[transition-state theory with Eckart tunneling on ωB97M-V//ωB97X-D3(BJ)] the gas-phase reaction Si(CH3)3(OCH3) + HOSiH2OSiH2OH → Si(CH3)3(OSiH2OSiH2OH) + CH3OH, second reactant: a molecular model of a pair of neighbouring silanols; surface modeled: silica (remark: not checked against measurements; a proton relay through the neighboring OH wasn't searched, and can be far lower): log10 rate constant (cm3 molecule-1 s-1, 100 °C, high-P limit) = -29.6, log10 rate constant (cm3 molecule-1 s-1, 200 °C, high-P limit) = -26.9, log10 rate constant (cm3 molecule-1 s-1, 300 °C, high-P limit) = -25.1, log10 rate constant (cm3 molecule-1 s-1, 400 °C, high-P limit) = -23.9
[transition-state theory with Eckart tunneling on PW6B95-D3(BJ)//ωB97X-D3(BJ)] homogeneous gas reaction in which Pt(CH3)2(CO)2 oxidatively adds SiH4 to afford PtH(SiH3)(CH3)2(CO)2 (remark: the same calculation in ωB97M-V missed its lab check on rates; may be far slower at low pressure): log10 rate constant (cm3 molecule-1 s-1, 100 °C, high-P limit) = -26.7, log10 rate constant (cm3 molecule-1 s-1, 200 °C, high-P limit) = -23.9, log10 rate constant (cm3 molecule-1 s-1, 300 °C, high-P limit) = -22.0, log10 rate constant (cm3 molecule-1 s-1, 400 °C, high-P limit) = -20.7
[transition-state theory with Eckart tunneling on ωB97M-V//ωB97X-D3(BJ)] gas-phase reaction HfCp2Cl2 + SiH(NH2)3 → HfHCp2Cl + SiCl(NH2)3, second reactant: a molecular model of a hydride on nitride; surface modeled: silicon nitride (remark: not checked against measurements): log10 rate constant (cm3 molecule-1 s-1, 100 °C, high-P limit) = -27.8, log10 rate constant (cm3 molecule-1 s-1, 200 °C, high-P limit) = -25.4, log10 rate constant (cm3 molecule-1 s-1, 300 °C, high-P limit) = -23.8, log10 rate constant (cm3 molecule-1 s-1, 400 °C, high-P limit) = -22.6
[transition-state theory with Eckart tunneling on ωB97M-V//ωB97X-D3(BJ)] exchange reaction TiBr4(g) + Al(CH3)3(g) → Ti(CH3)Br3(g) + Al(CH3)2Br(g) (remark: not checked against measurements; overstated, as the saddle lies below the reactants): log10 rate constant (cm3 molecule-1 s-1, 100 °C, high-P limit) = -14.3, log10 rate constant (cm3 molecule-1 s-1, 200 °C, high-P limit) = -14.4, log10 rate constant (cm3 molecule-1 s-1, 300 °C, high-P limit) = -14.4, log10 rate constant (cm3 molecule-1 s-1, 400 °C, high-P limit) = -14.3
[transition-state theory with Eckart tunneling on ωB97M-V//ωB97X-D3(BJ)] the gas-phase silylation MoCl4 + SiH4 → Mo(SiH3)Cl3 + HCl (remark: not checked against measurements): log10 rate constant (cm3 molecule-1 s-1, 100 °C, high-P limit) = -32.1, log10 rate constant (cm3 molecule-1 s-1, 200 °C, high-P limit) = -27.9, log10 rate constant (cm3 molecule-1 s-1, 300 °C, high-P limit) = -25.1, log10 rate constant (cm3 molecule-1 s-1, 400 °C, high-P limit) = -23.1
[transition-state theory with Eckart tunneling on ωB97M-V//ωB97X-D3(BJ)] insertion reaction SiCl4 + SiF2 → SiCl3SiClF2 in the gas phase (remark: this method missed its lab check on rates; may be far slower at low pressure): log10 rate constant (cm3 molecule-1 s-1, 100 °C, high-P limit) = -25.4, log10 rate constant (cm3 molecule-1 s-1, 200 °C, high-P limit) = -23.1, log10 rate constant (cm3 molecule-1 s-1, 300 °C, high-P limit) = -21.5, log10 rate constant (cm3 molecule-1 s-1, 400 °C, high-P limit) = -20.4
[transition-state theory with Eckart tunneling on PBE0-D3(BJ)//ωB97X-D3(BJ)] protonolysis reaction SiH4(g) + HI(g) → SiH3I(g) + H2(g) (remark: the same calculation in ωB97M-V missed its lab check on rates): log10 rate constant (cm3 molecule-1 s-1, 100 °C, high-P limit) = -31.4, log10 rate constant (cm3 molecule-1 s-1, 200 °C, high-P limit) = -27.2, log10 rate constant (cm3 molecule-1 s-1, 300 °C, high-P limit) = -24.4, log10 rate constant (cm3 molecule-1 s-1, 400 °C, high-P limit) = -22.5
[transition-state theory with Eckart tunneling on PBE0-D3(BJ)//ωB97X-D3(BJ)] the gas-phase reaction Si(OCH3)3(CH2CH2CH3) + cyclo[OSiH2OSiH2] → Si(OCH3)2(CH2CH2CH3)(OSiH2OSiH2OCH3), second reactant: a molecular model of a siloxane ring of two Si; surface modeled: silica (remark: not checked against measurements; overstated, as the saddle lies below the reactants): log10 rate constant (cm3 molecule-1 s-1, 100 °C, high-P limit) = -16.2, log10 rate constant (cm3 molecule-1 s-1, 200 °C, high-P limit) = -16.2, log10 rate constant (cm3 molecule-1 s-1, 300 °C, high-P limit) = -16.2, log10 rate constant (cm3 molecule-1 s-1, 400 °C, high-P limit) = -16.1